r2SCAN predicts that BaRu2O8 in C2/m has a mean Ba on-site force constant of 50 N/m, a mean Ru on-site force constant of 890 N/m and a mean O on-site force constant of 232 N/m.
r2SCAN+rVV10 and r2SCAN gives SrCaMgSbAs in Cmc21 a mean energy of the longitudinal polar phonons of 24 meV.
r2SCAN predicts that shirokshinite (KNaMg2Si4O10F2) (evaluated at temperature T = 600 K) has a lattice thermal conductivity along the a axis within a single 100 nm grain of 5.5 W/(m·K), a phonon thermal conductivity in the b direction inside one 100 nm grain of 5.7 W/(m·K) and a lattice thermal conductivity along the c axis within a single 100 nm grain of 0.86 W/(m·K).
r2SCAN+SOC predicts that electrons in AuPS4 in P-1 (remark: The undoped crystal's own electrons and holes change the coefficient by 10 μV/K or more up to 10¹⁸ per cm³ at 900 K, and the second set's often at heavier doping and lower temperature too. Those values hang on the gap, and on giving electrons and holes the same relaxation time. r2SCAN usually makes a gap too narrow. HSE06 gives these bands a gap of 1.90 eV) has a maximum S²σ/τ at 300 K of 7.7 ×10¹⁰ W/(m K² s), a maximum S²σ/τ at 600 K of 19 ×10¹⁰ W/(m K² s) and a maximum S²σ/τ at 900 K of 25 ×10¹⁰ W/(m K² s).
r2SCAN predicts that BaAu2(SO4)4 in C2/m (evaluated at temperature T = 600 K) has a median phonon mean free path for heat conduction of 3.5 nm, a median group velocity of heat-carrying phonons of 1.8 km/s and a median lifetime of the phonons responsible for heat conduction of 2.2 ps.
r2SCAN gives K3Sc3SnS8 in R-3m a square root of the per-axis mean-square displacement (MSD) of K at 298 K of 0.130 Å, a square root of the per-axis mean-square displacement (MSD) of Sc at 298 K of 0.093 Å, a square root of the per-axis mean-square displacement (MSD) of Sn at 298 K of 0.093 Å and a square root of the per-axis mean-square displacement (MSD) of S at 298 K of 0.093 Å.
r2SCAN+rVV10 gives NaCeSe2 in R-3m (remark: without LO-TO splitting) a highest-frequency Γ mode without LO–TO splitting of 185 cm⁻¹.
r2SCAN predicts that PtBe5 in F-43m (remark: without LO-TO splitting) has a highest-frequency Γ mode without LO–TO splitting of 886 cm⁻¹.